Simulation summary

Q: What does harmonic transition-state theory on rev-vdW-DF2 give for the elementary step acac* + HCOOH* -> Hacac* + HCOO* on the Rh(211) surface (Hacac: acetylacetone (enol), acac: acetylacetonate) (remark: this method missed its lab check on barriers; the saddle has no imaginary mode on a rigid slab; the barrier may be too low, as DFT didn't follow the whole path; the saddle is mainly another motion than the bond's breaking)?
A: The log10 of the forward rate constant in site⁻¹ s⁻¹ at 200 °C and unit coverages is 9.9, the log10 of the forward rate constant in site⁻¹ s⁻¹ at 300 °C and unit coverages is 10.1, the log10 of the forward rate constant in site⁻¹ s⁻¹ at 400 °C and unit coverages is 10.3 and the log10 kb (s⁻¹ per site, unit coverages) at 300 °C is 6.2.

Task: estimate the DFT-HSE06 result for O vacancy close to the Ge(001)/Al2O3 interface (Al2O3 on the top face of Ge(001), site bonded to 3 Al in the amorphous Al2O3, 3.5 Å from interface 1) (remark: one site in one model).
Answer: net spin moment of the cell at charge +2 0.00 μ_B and R_min(Al-Al) across the vacancy (charge +2) 2.65 angstrom

Q: What does HSE06 on r2SCAN geometries give for a Zn atom (bonded to 4 O and 1 H; to 4 O without the defect; 1.68 Å from the defect) at interstitial H (charge -1; as H on metal; nearest metals Ga at 1.7 Å, Zn at 1.7 Å, In at 3.0 Å, Ga at 3.0 Å and In at 3.2 Å) in In-Ga-Zn oxide (amorphous, 2:2:1 metal atomic ratio) (remark: such values missed their lab check; a learned potential made the glass; usually not the lowest form at this charge; includes a lasting rearrangement of the glass; the sign means little, as η is near 1)?
A: The ⁶⁷Zn NMR quadrupolar coupling parameter C_Q is -16.3 MHz.

Q: What does r2SCAN+rVV10//rev-vdW-DF2 give for the reaction Mo(NH3)Br* → Mo(NH3)* + Br* on Mo/N-terminated β-Mo2N(001) (remark: this method puts whole depositions too far uphill)?
A: The energy change of the surface reaction, each species adsorbed on its own is 0.16 eV.

Q: What does DFT (LDA) give for SrTiO3 in the perovskite structure with 1 La and 1 Al substituting for Sr and Ti, respectively, per 4 f.u. (lowest arrangement found, (111) film at 0% biaxial strain, space group P1, pseudocubic axes a ≤ b ≤ c, single domain at 0 K and fixed strain) (remark: the same calculation in r2SCAN+rVV10 missed its lab check; a very soft mode makes the permittivity uncertain normal to the film; functionals disagree on how polar it is; for one orientation of the dopants; the cell is polar, so this may be a frozen ferroelectric's response; omits the quantum motion that keeps real SrTiO3 non-polar)?
A: The lowest principal static dielectric constant is 52.7, the intermediate principal component of the diagonalized static dielectric tensor is 79.4 and the largest principal static dielectric constant is 153.

Task: estimate the RPBE//rev-vdW-DF2 result for MoI* → Mo* + I* on hexagonal MoSi2(10-11) (Si-terminated) (remark: the surface itself rearranges; the saddle is mainly another motion than the bond's breaking).
Answer: transition-state energy relative to the adsorbed reactant 1.16 eV

Q: What does r2SCAN+rVV10 give for the removal of one surface atom as Ag(g) on initially bare Ag(100), after adsorbing 18.1 Br per nm² (1.33 nm² cell) (remark: not checked against measurements; a rebuilt layer, which a real surface needn't reach; an upper bound)?
A: The removal energy at the easiest site found, with any ligands taken from the surface is 3.97 eV.

Task: estimate the HSE06 on r2SCAN+rVV10 geometries result for nonpolar orthorhombic Pbcn Hf0.5Zr0.5O2 co-doped with 12.5% Al on the cation sublattice and 6.25% F on the anion sublattice (zero stress, one Hf14Zr14Al4O60F4 special quasirandom structure (SQS)) (remark: not checked against measurements; a more distorted form of the stress-free polar phase is lower).
Answer: relative energy (polar Pca2_1 phase = 0) -15.4 meV per formula unit

Q: What does LAK ΔSCF on r2SCAN geometries give for an O atom (of a hydroxyl; neighbours Zn at 1.96 Å (which has 4 O), Zn at 2.03 Å (5 O), In at 2.25 Å (5 O); H at 1.040 Å; 1.04 Å from the defect) at an O vacancy holding two H (charge +2; as one H on metal and a hydroxyl; the missing O was bonded to 1 In and 3 Zn; nearest metals Zn at 1.8 Å, In at 2.0 Å, Zn at 2.4 Å, Zn at 2.4 Å and In at 3.6 Å) in In-Ga-Zn oxide (amorphous, 5:1:6 metal atomic ratio) (remark: a learned potential made the glass; includes a lasting rearrangement of the glass; without the cell's charged background, about 0.2 eV higher per unit of positive charge)?
A: The O 1s XPS binding energy shift vs. the mean over O atoms in the defect-free film is 1.00 eV.

Q: What does DFT-HSE06 give for a Be atom occupying a Zr lattice site (Be_Zr) in tetragonal ZrO2 (remark: the host's gap may be too narrow)?
A: The (+4/+3) thermodynamic transition level above the valence band edge is 1.09 eV and the (+4/+3) thermodynamic transition level below the conduction band edge is 4.65 eV.

Task: estimate the r2SCAN+rVV10 result for H-covered Ni(100) at a coverage of 4.2 H atoms/nm², starting from the clean surface (periodic surface cell, 0.96 nm² in area) (remark: a rebuilt layer, which a real surface needn't reach).
Answer: back-bond scission count per cell 8

Task: estimate the RPBE + harmonic transition-state theory on rescaled r2SCAN geometries and vibrations result for interstitial F (F_i) diffusion in TiAlN2 (I41/amd, no. 141) (at rest F takes a site of N and pushes that atom out, in the slowest direction, within the (001) plane) (remark: not checked against measurements; most of the impurity would be trapped at vacancies, so a measured diffusivity would be lower; reaching this path from the most stable site may cost more).
Answer: common logarithm of the diffusion constant in m² s⁻¹ at 100 °C -22.0, common logarithm of the diffusion constant in m² s⁻¹ at 400 °C -15.3, common logarithm of the diffusion constant in m² s⁻¹ at 800 °C -12.3, Arrhenius activation energy Ea of diffusion at 400 °C 1.12 eV and base-10 logarithm of the Arrhenius prefactor for diffusion in m²/s at 400 °C -6.9

Task: estimate the HISS result for O-vacancy defect in an a-In-Ga-O film composition of In:Ga = 3:1 (atomic) (180-atom supercell, sample 1, EF at the CBM, referenced to ½O2) (remark: a learned potential made the glass; not checked against measurements; corrected for the glass's own relaxation).
Answer: formation energy at the most stable site in charge state 0 2.43 eV

Q: What does B2GP-PLYP-D3(BJ)//ωB97X-D3(BJ) give for the gas-phase dissociative electron attachment e⁻ + WF5(NEt2) → WF4(NEt2) + F⁻ (remark: not checked against measurements)?
A: The thermodynamic threshold (T = 0 K) is 1.17 eV.

Task: estimate the HSE06 on r2SCAN geometries result for an O atom (bonded to 3 In and 1 Ga at 2.07 to 2.23 Å) in In-Ga-O in the amorphous phase (In:Ga at. ratio 2:1) (melt-quench model no. 2, without defects) (remark: such values missed their lab check; a learned potential made the glass).
Answer: ¹⁷O quadrupole coupling constant (C_Q) -2.34 MHz

Task: estimate the LC-ωPBE-D3(BJ)/SMD//B3LYP-D4 result for Si-N bond breaking in silicon nitride (modeled by the cluster Si(NH2)3-NHSiH3) by an aqueous HF/HOAc etchant (1 M pre-complexed etchant, +3 explicit H2O, associative route, alternative to the lowest route found) (remark: this method missed its lab check; ωB97M-V's Si-N barriers are far below those from measured etch rates).
Answer: activation free energy at 25 °C (largest rise from the reactants or any earlier minimum) 58.0 kJ/mol

Q: What does harmonic transition-state theory on RPBE//rev-vdW-DF2 give for the reaction Ru(EtCp)(dmpd)* + H* → Ru(EtCp)* + Hdmpd* on Ru(10-15) (Hdmpd: 2,4-dimethyl-1,3-pentadiene, dmpd: 2,4-dimethylpentadienyl) (remark: the barrier may be far too high, as the path may not begin at the reactant's lowest pose; only an estimate, as no saddle converged)?
A: The log10 of the forward rate constant in site⁻¹ s⁻¹ at 200 °C and unit coverages is -8.1, the log10 of the forward rate constant in site⁻¹ s⁻¹ at 300 °C and unit coverages is -4.4, the log10 of the forward rate constant in site⁻¹ s⁻¹ at 400 °C and unit coverages is -1.7 and the log10 kb (s⁻¹ per site, unit coverages) at 300 °C is -16.9.

Q: What does LC-ωPBE-D3(BJ)/SMD//B3LYP-D4 give for the aqueous cleavage of the Si-O bond of SiH(OH)2-OSiH3 (a cluster model of hydrogen silsesquioxane) by water (helped by H3PO4) (associative pathway, 3 additional explicit waters, etchant concentration 1 mol/L) (remark: this method missed its lab check)?
A: The ΔG of the reactant complex vs. separated reactants (25 °C) is 11.2 kJ/mol, the Gibbs free energy of the first intermediate (adduct) relative to the separated reactants at 25 °C is 58.8 kJ/mol, the Gibbs free energy change from the separated reactants to the second intermediate, an adduct, at 25 °C is 78.3 kJ/mol and the ΔG of the product complex vs. separated reactants (25 °C) is 34.3 kJ/mol.

Task: estimate the r2SCAN+rVV10 result for brookite TiO2:Dy (2 Dy_Ti + 1 V_O per 8 f.u.) (lowest-energy config. found, stress = 0, SG P-1) (remark: not checked against measurements; the brookite cell is probably only metastable; the brookite cell is partly reconstructed; the brookite cell's phonons weren't tested).
Answer: smallest unit-cell parameter 5.618 angstrom, second-longest unit-cell edge 5.623 angstrom, lattice constant along the longest crystallographic axis 9.840 angstrom, V per formula unit 38.36 Å^3 and maximum atomic displacement from ideal positions 1.25 angstrom

Task: estimate the HSE06-D3(BJ)//r2SCAN+rVV10 result for the reaction O-H* + MoO2Cl2 → O-MoO2Cl* + HCl on wurtzite CoO(0001) with 5.7 bridging OH per nm² (a model of cobalt's native oxide) (1.40 nm² cell) (remark: r2SCAN+rVV10 missed its lab check on barriers; a lower path may exist; a structure isn't fully relaxed; includes a rearrangement of the surface; other bonds change too).
Answer: energy barrier with respect to the adsorbed state 1.56 eV

Task: estimate the DFT-r2SCAN result for heavily antimony-doped 4H-SiC (P6_3mc) with 0.781% silicon-site substitution (3.8×10²⁰ cm⁻³) (dopants: neutral and periodic, site: hexagonal, neighbors: 4 C, lattice: undoped r2SCAN, site symmetry: 3m, SOC: off) (remark: the same calculation in HSE06 missed its lab check; another form is close in energy, and other methods may prefer it).
Answer: computed host band gap change from the same number of free electrons alone (jellium countercharge, no dopant atoms) -0.003 eV, conductivity effective mass of the undoped host with an equal electron concentration in jellium 0.407 m_e and unscreened plasma energy ħω_p of the undoped host at the same electron density in jellium 1.13 eV

Q: What does ωB97X-D3(BJ) give for gaseous Nb(OEt)2 (name: diethoxoniobium)?
A: The stockholder (Hirshfeld) charge on Nb is 0.43 e, the Hirshfeld charge on each ethoxo ligand is -0.21 e, the Hirshfeld Nα − Nβ for the Nb atom is 2.95 and the Hirshfeld spin population on each ethoxo ligand is 0.03.

Q: What does transition-state theory on PBE0-D3(BJ) give for the gas-phase reaction GaH2(OH) → GaH + H2O (remark: not checked against measurements)?
A: The log10[k∞(200 °C)/s⁻¹] is -12.0, the log10[k∞(300 °C)/s⁻¹] is -7.5 and the log10[k∞(400 °C)/s⁻¹] is -4.3.

Q: What does DD-PBE0 on r2SCAN geometries give for an extra Ca atom in amorphous SiO2 of ordinary density, built by bond switching (charge 0, mean over cells' lowest sites) (remark: not checked against measurements; the glass is a bond-switching model)?
A: The E_sol vs. isolated Ca atom is -2.05 eV.